Y2S2Te in I41md; revTPSS; cell volume per atom: 37.4 A^3/atom